Computed values

At the GGA-PBEsol level, Bi substituting for Se in BaTeSe2 [P4mm] (6.25% Bi) (remark: doubtful) shows a DOS within ~0.4 eV of E_F of 0.274 states/eV per atom.

According to DFT-LDA, hexagonal Cd3SSe2 [P6_3mc] (remark: doubtful: it includes the strain energy of another functional's geometry) has a formation energy per atom of -0.56 eV/atom.

At the r²SCAN+rVV10 level, Ag substituting for Pd in Hf2PdCu2 [P4/mbm] (1 in 6) shows a DOS within ~0.4 eV of E_F of 0.704 states/eV per atom.

According to r²SCAN, Y2Sc4As3Te3 [P-1] has a formation energy per atom of -1.60 eV/atom.

At the HSE level, a (010)-oriented film of NiCuMg2Ge2 (~12 Å thick ({001} of the parent tetragonal lattice), outermost Mg replaced by Cd) shows a DOS within ~0.2 eV of E_F of 0.394 states/eV per atom.

At the HSE03 level, rhombohedral Cu3WMo3YO12 [R-3] shows a calculated energy gap of 0.00 eV.

At the r²SCAN level, rhombohedral Ti4Ba3O9 [R-3m] shows a cell length a of 5.652 angstrom and a lattice parameter c of 22.91 angstrom.

At the PET-OMat-S (machine-learned potential) level, trigonal Al2Ga2P3Sb [P3m1] shows a Voigt–Reuss–Hill shear modulus of 32.57 GPa, a Young's modulus (Voigt–Reuss–Hill average) of 84.15 GPa, a single-crystal elastic constant C11 of 113.7 GPa, a single-crystal elastic constant C12 of 41.65 GPa, a single-crystal elastic constant C13 of 40.55 GPa and a single-crystal elastic constant C33 of 135.3 GPa.

At the MS2 level, neutral Au_Ca in trigonal AlAuCa [P31m] (27-atom supercell) shows a DOS within ~0.4 eV of E_F of 0.494 states/eV per atom.

According to HSE, tetragonal Ag4NaCl5 [I4/mmm] has a calculated E_g^dir of 3.987 eV.

According to HSE, the (010) surface of Al5As2Sb3 [Cm] (6.3 Å film) has an E_vac − E_CBM of 4.83 eV.

According to AM05, the (110) face of orthorhombic ordered ZrIn0.5Al0.5 [Pmmm] (film thickness 7.5 Å) has a surface formation energy of 1.58 J m-2.